Simulation summary

At the RPBE//r2SCAN+rVV10 level, amorphous HfO₂ with F (rearranged, 0.8 HF adsorbed per nm²) (1.20 nm² slab cell) (remark: one patch of a glass that a learned potential made) shows a vacuum level shift relative to the unmodified surface, referenced to the electrostatic potential deep in the slab of -0.24 eV.
According to RPBE//r2SCAN+rVV10, monolayer Cl-terminated Si(111) (one Cl per top Si atom) after uptake of a further 10.4 Cl atoms per nm² (1.15 nm² slab cell) (remark: a rebuilt layer, which a real surface needn't reach; r2SCAN+rVV10 missed its lab check on level shifts) has a vacuum level shift relative to the unmodified surface, referenced to the electrostatic potential deep in the slab of 0.20 eV.
At the RPBE//r2SCAN+rVV10 level, β-Si3N4(0001) with 6.0 OH and 6.0 NH per nm², after replacing 2.0 OH per nm² by Cl (1.50 nm² cell) (remark: the starting surface has a lower form) shows a vacuum level shift relative to the unmodified surface, referenced to the electrostatic potential deep in the slab of -0.09 eV.